At the r2SCAN level, the (110) surface of IrAl3 (#62) (7.8 Å thick layer) (remark: doubtful) shows an E_surf of 1.5 J m-2.